Compound	Space group	Functional	Formation energy per atom [eV atom⁻¹]
Li3Ti4O9	C2/m	DFT-r2SCAN	-3.1